yttrium scandium nitride (YSc5N6) [P-3m1]
functional: HSE06
calculated bandgap: 0.9 eV

IrPt3 intermetallic [Pmmm]
functional: PBEsol
transverse elastic wave velocity in the polycrystal: 2.195 km s⁻¹
Debye temperature ΘD from the average sound velocity: 299.4 K

AlAsGaN [P222_1], +2% biaxial strain in the (010) plane, other dimensions held
functional: OFR2
calculated bandgap: 0.0 eV

V5Cu intermetallic [Cmmm]
functional: r2SCAN
a-axis length: 4.182 angstrom
length of lattice vector b: 9.061 angstrom
c-axis length: 4.118 angstrom
density: 6.774 g cm⁻³
average nearest-neighbour interatomic distance: 2.539 angstrom

In6Sb3SeTe2 [C2/m]
functional: HSE06
electronic density of states near the Fermi level (within about 0.4 eV): 0.290 states/eV per atom

barium strontium calcium selenide (BaSr2CaSe4) [Cmmm], -1.5% biaxial strain in the (010) plane
functional: LDA
calculated bandgap: 1.6 eV

Al3B2N2P3 [R3m]
functional: r2SCAN
density: 2.759 g cm⁻³
average nearest-neighbour interatomic distance: 1.944 angstrom
a-axis length: 3.330 angstrom
c-axis length: 42.02 angstrom

BaSeBr [Immm], -3% uniaxial strain along [010]
functional: r2SCAN
a-axis length: 4.665 angstrom
length of lattice vector b: 6.001 angstrom
c-axis length: 15.69 angstrom
density: 4.480 g cm⁻³
average nearest-neighbour interatomic distance: 2.981 angstrom
shortest Se–neighbor distance in the first coordination shell: 2.404 angstrom

Mg4S5Se3Zn4 [P3m1]
functional: HSE06
calculated bandgap: 2.8 eV

ZrAs [P63/mmc], started as NiAs type
functional: LDA
ΔHf: -1.2 eV atom⁻¹

barium silver titanium fluoride (BaAg2TiF8) [P2/m], -0.75% biaxial strain in the (100) plane
functional: r2SCAN
volume per atom: 16 Å³/atom

α-quartz germanium(IV) oxide
functional: HSE06
calculated lowest direct bandgap: 5.399 eV
measured: band gap 6.6 eV (hexagonal, quartz type)

Cl6FeH [C2/m], at 2 GPa
functional: r²SCAN+rVV10
volume per atom: 19 Å³/atom

CaAl2S4 (calcium thioaluminate) [I422]
functional: PBEsol+SOC
elastic constant C33: 146.9 GPa
elastic constant C44: 26.18 GPa
polycrystalline Poisson's ratio ν (Hill average): 0.254
polycrystalline longitudinal sound velocity: 5.596 km s⁻¹
transverse elastic wave velocity in the polycrystal: 3.213 km s⁻¹
Debye temperature ΘD from the average sound velocity: 384.1 K

silver zinc germanide (AgZnGe) [F-43m]
functional: rev-vdW-DF2
electronic density of states near the Fermi level (within about 0.2 eV): 0.356 states/eV per atom
average Fermi velocity: 10.63 10⁵ m/s

CsMg4P2As [P4/mmm]
functional: mTASK
harmonic mean of the directional hole effective masses: 1.337 m₀

ZrNiCuZn intermetallic [F-43m], on the lattice of TiNiCuZn
functional: HISS
calculated bandgap: 0.0 eV

In2Al2PSb3 [R3m], -1% biaxial strain in the (0001) plane
functional: PET-OMat-S (machine-learned potential)
energy difference ΔE with respect to the unstrained lattice: 1.725 meV per atom
average in-plane stress (σxx + σyy)/2 (tensile > 0): -0.913 GPa

cesium potassium palladium chloride (CsKPdCl4) [Pmmm], +3% biaxial strain in the (001) plane, other dimensions held
functional: r2SCAN
energy difference ΔE with respect to the unstrained lattice: 5.339 meV per atom
average in-plane stress (σxx + σyy)/2 (tensile > 0): 0.784 GPa

Na3In2GaO6 [P-31m], +1% uniaxial strain along [0001]
functional: r2SCAN
average transverse strain: -0.050 %

SrLaNaSSe2 [Cmcm]
functional: PET-OMAD-S (machine-learned potential)
volume per atom: 27 Å³/atom

mercury bismuth antimonide (Hg4BiSb7) [P3m1]
functional: MACE-MPA-0 (machine-learned potential)
volume per atom: 32 Å³/atom

ordered In0.8Al0.2P [Imm2]
functional: PET-OMat-S (machine-learned potential)
bulk modulus B: 63 GPa

zirconium tin platinum telluride (ZrSnPtTe6) [Cm]
functional: HSE06+D3(BJ)
volume per atom: 27 Å³/atom

MgHf2Pt2 [Immm]
functional: PET-OMat-S (machine-learned potential)
volume per atom: 19 Å³/atom

strontium copper nitride (Sr6CuN) [C2/m], on the lattice of Sr6AuN
functional: MS-B86bl
electronic density of states near the Fermi level (within about 0.2 eV): 0.744 states/eV per atom

IrPd3Zn4 intermetallic [P4/mmm]
functional: r2SCAN
volume per atom: 14 Å³/atom

As2Ba2MnO2Zn2 [I4/mmm], -1% biaxial strain in the (001) plane
functional: PBEsol
remark: without LO-TO splitting
highest Γ-point phonon frequency: 393 cm^-1

As4CaP2Sr5 [Amm2]
functional: r²SCAN+rVV10
volume per atom: 29 Å³/atom

Ga2Al2P3Sb [Amm2]
functional: GFN1-xTB (tight binding)
lowest Γ-point phonon frequency excluding acoustic modes (imaginary reported as negative): 30.99 cm^-1

potassium indium bismuth chloride (K2InBiCl6) [R3], +1.12% shear strain between [11-20] and [0001]
functional: BEEF-vdW
energy difference ΔE with respect to the unstrained lattice: 0.085 meV per atom
shear stress τ: 0.060 GPa

Al2As4BIn [R3m]
functional: PBEsol
bulk modulus B: 73 GPa